Simulation summary

Cu2CdSiTe4 (space group Ama2); HSE06; me* 0.19 m₀